Computed values

[r2SCAN meta-GGA] ZnScZr2N2 [P63/mmc]: net magnetization = 0.00 μB/atom
[r2SCAN+U+rVV10] Ti3Co9Si16B2O50 [Cm, monoclinic]: mean atomic volume = 12.9 Å3/atom
[r2SCAN meta-GGA] Mn5SiB2 [I4/mcm]: mean atomic volume = 10.1 Å3/atom
[r2SCAN meta-GGA] Nb-Co-Sn compound Nb2Co2Sn [P4/mbm, tetragonal]: mean atomic volume = 15.4 Å3/atom
[r2SCAN meta-GGA] Zn-Ga compound Zn3Ga [P63/mmc, hexagonal]: crystallographic density Dx = 7.09 g/cm3, E_hull (compound itself excluded from the hull) = 71 meV/atom, crystal binding energy relative to isolated atoms = 1.74 eV atom⁻¹, DOS at the Fermi level = 0.26 per eV per atom
[r2SCAN meta-GGA] titanium ruthenium iridium germanide (Ti2RuIr2Ge2) [R3m, rhombohedral], (11-20) face: E_surf = 2.09 J/m2
[r2SCAN meta-GGA] scandium titanium nitride (ScTi2N3) [P4/nmm, tetragonal]: net magnetization = 0.00 μB/atom
[r2SCAN+rVV10] magnesium indium vanadium nitride (Mg2InVN4) [I-42m, tetragonal], (114) face: E_surf = 2.17 J/m2
[r2SCAN meta-GGA] TiCoNi13Zn8GaAl6 [Amm2]: modulus of rigidity = 50 GPa, modulus of elasticity = 137 GPa
[r2SCAN meta-GGA] CaSr8BaSi4Se8 [P21/m, monoclinic], neutral Se vacancy defect: change in net spin moment caused by a single vacancy = 0.00 μ_B
[r2SCAN+D4] LiB24N24 [P-31m, trigonal] (remark: the magnetic order is undecided): maximum atomic magnetic moment μ_max = 0.08 μ_B, μ0M = 0.03 T
[r2SCAN+U ΔSCF, scaled to measurement] olivine-type calcium thiosilicate: estimated position of the lowest-energy 4f–5d absorption of trivalent cerium = 2.63 eV